Computed values

r2SCAN gives rutile GeO2 (P42/mnm) with a 2.08% Mo fraction on the Ge sublattice (7.5×10²⁰ cm⁻³) (periodic charge-neutral doping, pristine r2SCAN lattice constants, SOC not included) (remark: not checked against measurements) an average energy above E_V of the second-lowest minority-spin Mo d-derived level in the CB of 4.16 eV, an E_bottom of the second-lowest minority-spin Mo d level in the CB measured from the VBM of 4.05 eV, a top of the second-lowest minority-spin Mo d state within the conduction band, measured from the VBM of 4.27 eV, a filling of the second-lowest minority-spin Mo d level in the conduction band of 0.0 % and a fraction on Mo of the second-lowest minority-spin Mo d level in the conduction band of 61 %.